polar orthorhombic (Pca21) Hf0.5Zr0.5O2 with Al on 6.25% of the cation sites, Gd on 6.25% of the cation sites and compensating vacancies on 3.12% of the O sites, stress-free, one quasi-random Hf14Zr14Al2Gd2O62 cell, single domain, axis 1 the long one and 3 along the polarization as counted from fluorite by DFT-LDA (remark: not checked against measurements; functionals disagree widely) => film piezoelectric modulus d33,f under substrate clamping, along c -15.26 pm/V
S incorporated on an interfacial Ni lattice site in a commensurate NiAl(110)/Ru(0001) heterostructure, interfacial solute density of one atom per 0.93 nm², 8:15 surface cells in coincidence at 30°, ruthenium layer strained by -0.2% and -2.2% by RPBE (remark: the same calculation in r2SCAN missed its lab check; an idealized interface, with no sites tried inside the Ru; the conductor would break within itself first) => Rice-Wang change in cleavage work per impurity atom (negative when embrittling), impurity left on the NiAl side of the cleaved interface -1.33 eV
sapphire (aluminum oxide), C interstitial defect, total magnetization (μB): 1 for q = +1, 0 for q = 0, metastable minimum for q = 0 by HISS (remark: one charge is never the lowest (negative U); such values missed their lab check) => relaxation energy in charge state +1, from the equilibrium geometry of charge state 0 2.44 eV, relaxation energy in charge state 0, from the equilibrium geometry of charge state +1 3.19 eV
Ti in place of one Ni atom in the top plane of the ferromagnetic Ni(100) surface by rev-vdW-DF2 => Ti height above the topmost atoms of the clean surface 0.16 angstrom, Ti offset from the lattice site 0.16 angstrom, closest titanium–nickel contact distance 2.47 angstrom, Bader charge on Ti 1.20 e, change in the slab's magnetic moment -3.7 μB, maximal displacement magnitude among host atoms 0.02 angstrom
[Sc(HO$_{2}$)$_{3}$(H$_{2}$O)$_{3}$] species in an aqueous medium, distorted dodecahedral, singlet, ligand bound by 3 O and 2 OH, protonated at O and coordinated O ×2; ligand, in any protonation state: peroxide by ωB97M-V/SMD//B3LYP-D4 with no outer waters => lowest Wiberg bond order from Sc to the ligand's O 0.50, highest Wiberg bond order from Sc to the ligand's O 0.52, Wiberg bond order from Sc to the ligand's OH 0.24, lowest Sc–OH2 Wiberg bond index 0.26, Sc–H₂O Wiberg bond order (highest value) 0.28
gas-phase negative ion formation via e⁻ + CF$_{3}$CH$_{2}$CF$_{3}$ → CF$_{3}$CHCF$_{3}$ + H⁻, parent molecule: 1,1,1,3,3,3-hexafluoropropane by ωB97M-V//ωB97X-D3(BJ) (remark: not checked against measurements) => thermodynamic threshold (T = 0 K) 3.71 eV
pristine surface of amorphous InGaZnO$_{4}$, N atom (bonded to 2 C and Ta, and to Zn of the surface) of intact adsorbed Ta(NMe2)5, surface coverage 0.86 nm⁻² by r2SCAN ΔSCF on r2SCAN+rVV10 geometries (remark: its lab check passed, but had no case like this; one small patch, and a learned potential made the glass; partly dissociated, with a bond stretched by over 18%; at best metastable, as a reacted form is lower; a bond of the surface opens) => N 1s XPS binding energy referred to the vacuum level of the surface before adsorption and calibrated to a single measured peak 403.69 eV
h-BN-like AlN with 33.3% Lu substitution on the cation sublattice, layers constrained to be planar, on a wurtzite-phase (0001) template at -3% epitaxial strain, single quasirandom Al$_{32}$Lu$_{16}$N$_{48}$ supercell by r2SCAN+rVV10 (remark: not checked against measurements) => relative energy (wurtzite film = 0) 531.3 meV per formula unit
gaseous Ru(C4H6)(CO)2, name: (butadiene)dicarbonylruthenium by binary-encounter-Bethe (BEB) theory on Hartree-Fock orbitals with an ωB97M-V threshold (remark: not checked against measurements; Hartree-Fock's electronic state may differ from DFT's) => electron-impact TICS at 10 eV 0.378 Å², electron-impact TICS at 12 eV 1.25 Å², electron-impact TICS at 15 eV 2.96 Å², electron-impact TICS at 20 eV 6.50 Å², electron-impact TICS at 30 eV 12.6 Å², electron-impact TICS at 50 eV 18.0 Å²
amorphous In-Ga-Zn oxide (In:Ga:Zn = 4:2:3), Ga atom (bonded to 4 O at 1.80 to 1.92 Å), defect-free, quenched sample 1 by LAK on r2SCAN geometries (remark: such values missed their lab check; a learned potential made the glass) => ⁷¹Ga quadrupolar coupling constant C_Q 20.3 MHz
Ag at the Mo(001)/TiN(001) coincidence interface, area per solute 0.79 nm², supercell with 8:9 surface cells, rotation angle 45°, in-plane strains in TiN of -0.7% and -0.7% by GGA-PBEsol (remark: the same calculation in r2SCAN missed its lab check; an idealized interface, with no sites tried inside the TiN) => Rice-Wang change in cleavage work per impurity atom (negative when embrittling), impurity left on the TiN side of the cleaved interface 2.08 eV
Ca$_{2}$Rh$_{5}$B$_{4}$ (space group Fmmm), r2SCAN-relaxed structure, a < b < c by r²SCAN => ρλ along the a axis at constant λ 18.0 ×10⁻¹⁶ Ω m², product of bulk resistivity and electron mean free path for current along b, with constant mean free path 19.6 ×10⁻¹⁶ Ω m², ρλ along the c axis at constant λ 16.5 ×10⁻¹⁶ Ω m², ρ×λ figure of merit (constant mean free path, from the isotropic average of the conductivity tensor) 17.9 ×10⁻¹⁶ Ω m²
gaseous HNC, name: hydrogen isocyanide by ωB97M-V//ωB97X-D3(BJ) => ΔE$_{relax}$ (cation, neutral geometry → cation geometry) -0.09 eV
dissociation of adsorbed CH$_{3}$CHO into adsorbed CH$_{3}$CO and H on W(110) by rev-vdW-DF2 (remark: this method missed its lab check) => activation energy (E$_{a}$) relative to the adsorbed reactant state 0.23 eV, transition-state level on the energy profile, with the gas-phase reactant as zero -1.98 eV
amorphous HfO2 with 6.7 OH per nm², reaction O-H* + Hf(OtBu)4 → O-Hf(OtBu)3* + tBuOH (Hf(OtBu)4 = tetrakis(tert-butoxo)hafnium) at a full inhibitor layer of butylphosphonic acid (bound by BuPO3H2 + OH* → PC4H10O3* + H2O; 3.3 per nm²), less one molecule per cell,, 1.19 nm² cell by rev-vdW-DF2//r2SCAN+rVV10 (remark: not checked against measurements; a surface atom is drawn up, over an unknown barrier; one patch of a glass that a learned potential made; the separated products may be too high) => ΔE, separated reactants → separated products 0.41 eV
NO adsorbed on Ir(111), with a quarter layer of O in fcc hollows (2×2), coverage 0.98 per nm², intact by vdW-DF2 (remark: not checked against measurements) => ΔE$_{ads}$ (negative means binding) -1.72 eV